1. hydroxylated monoclinic HfO₂(1̄11) with 2.3×10¹⁴ cm⁻² terminal and 2.3×10¹⁴ cm⁻² bridging OH groups, reaction Co(CO)3(NO) → Co(CO)2(NO)* + CO (neutral ligand's displacement), surface cell area 1.31 nm²: transition-state theory on ωB97M-V//r²SCAN+rVV10 (remark: not checked against measurements; a higher saddle may lie on the way; its electronic state is in doubt; the products lie above the transition state) log10 r (r in s⁻¹ per free site), from the gas phase at 1 Torr and 100 °C 1.7, log10 r (r in s⁻¹ per free site), from the gas phase at 1 Torr and 200 °C 1.5, log10 r (r in s⁻¹ per free site), from the gas phase at 1 Torr and 300 °C 1.4, log10 r (r in s⁻¹ per free site), from the gas phase at 1 Torr and 400 °C 1.3
2. Li-V co-doped wurtzite AlN with 12.5% Li and 12.5% V on the cation sites, zero pressure, single Al₃₆Li₆V₆N₄₈ SQS realization, lowest switching path found with all atoms free to move independently, 48 f.u.: r²SCAN+rVV10 (remark: not checked against measurements; a structure wasn't relaxed in its final electronic state; a structure has almost no gap, so the k-mesh may be too coarse; sensitive to the k-mesh or electronic state) ferroelectric switching energy barrier 49.5 meV per formula unit